## NbNi3 in Pm-3m
PBE results
density: 8.938 g/cm3
average nearest-neighbor distance ⟨dNN⟩: 2.605 Å
a-axis lattice constant: 3.683 Å
mean Ni-site bond distance (CN = 12): 2.605 Å

## Ga2AlAs3 in I-4m2
PBEsol results
density: 4.750 g/cm3
average nearest-neighbor distance ⟨dNN⟩: 2.455 Å
a-axis lattice constant: 4.015 Å
c-axis length: 16.97 Å
mean As-site bond distance (CN = 4): 2.455 Å